First-principles data

ordered In₀.₅Ga₀.₅ in Pm-3m | r2SCAN (remark: doubtful) | density of states within about 0.4 eV of the Fermi level 0.464 states/eV per atom
NbSiC₂ in P3m1, vanadium substituting for niobium (site 2 of 3), 1 in every 9 substituted | PBEsol | density of states within about 0.4 eV of the Fermi level 0.370 states/eV per atom